First-principles data

amorphous InGaZnO$_4$ quenched at 270 K/ps, Zn atom (bonded to 3 O; to 4 O without the defect; 3.58 Å from the defect) at an O vacancy holding one H (charge -1; as H on metal; the missing O was bonded to 2 In and 1 Zn; nearest metals In at 1.9 Å, In at 2.0 Å, In at 2.6 Å, Ga at 3.2 Å and Ga at 3.3 Å) by HSE06 on r2SCAN geometries (remark: such values missed their lab check; a learned potential made the glass; metals trap two of the electrons, and in HSE06 such forms are almost never as stable as charge +1; includes a lasting rearrangement of the glass) => ⁶⁷Zn NMR quadrupolar coupling parameter C_Q 50.7 MHz